First-principles data

formula	symmetry	case	functional	remark	result
ordered VTa0.5Nb0.5O4	Immm	spins alternating (110) planes	PBE	-	magnetization M 0.0 μB/atom
ordered Cd0.8Hg0.2S0.4Te0.6	Cm	+1% biaxial strain in the (100) plane	HSE06@PBE	-	calculated energy gap 0.8 eV
ordered Sn0.125Si0.375Ge0.5	Amm2	-	PET-OMAD-S (machine-learned potential)	-	mean atomic volume 23 Å3/atom
AsTe	P63/mmc	started as NiAs type	PBE	doubtful	energy relative to the rock-salt phase 104.4 meV atom⁻¹
ordered Mg0.5Zn0.5O	P-3m1	-	rigid-ion Morse (force field)	without LO-TO splitting	highest optical phonon frequency at Γ 720 cm⁻¹
ordered InAl0.5Ga0.5S3	P1	-	PBEsol	-	ΔE_f -0.7 eV per atom
ordered WS1.25Se0.75	P3m1	-1% biaxial strain in the (0001) plane	r²SCAN	-	CBM effective mass 0.59 mₑ
hafnium zirconium niobium nitride HfZr2NbN4	R3m	-0.75% uniaxial strain along [0001]	PBEsol	-	mean atomic volume 11 Å3/atom
aluminium niobate	P-4m2	-	PBE	doubtful: it includes the strain energy of another functional's geometry	ΔE_f -2.6 eV per atom
NbTiN2	P4/mmm	on the lattice of HfTiN2	PBEsol	-	elastic tensor component C13 111.8 GPa; elastic tensor component C33 548.8 GPa; elastic tensor component C44 123.2 GPa; polycrystalline Poisson's ratio ν (Hill average) 0.252; isotropic aggregate V_P 8.280 km/s; polycrystalline transverse sound velocity 4.770 km/s
ScRh6AsP3	P-6	-	LDA	-	DOS near E_F (about ±0.4 eV) 0.480 states/eV per atom
NiPd	R-3m	on the lattice of NiFe	PBE	-	magnetization M 0.5 μB/atom
YAuO2	P63/mmc	-1.5% biaxial strain in the (0001) plane	PBE	-	ε(0) 12
InAlS3	Cm	-	WC	-	calculated minimum direct band gap 1.536 eV
ordered YSc0.5In0.5N2	Pmmm	+6.75% shear strain between [100] and [010]	TPSS	-	directionally averaged hole effective mass (harmonic mean) 0.325 mₑ; strain energy E_s 24.04 meV atom⁻¹; shear component of the stress tensor 8.409 GPa
lithium carbide LiC	Immm	+2% biaxial strain in the (001) plane	GLLB-SC	doubtful	directionally averaged hole effective mass (harmonic mean) 2.459 mₑ